Simulation summary

DFT (r2SCAN) predicts that Ba(IO3)2 [C2/c] has a net magnetization of 0.0 μ_B/atom.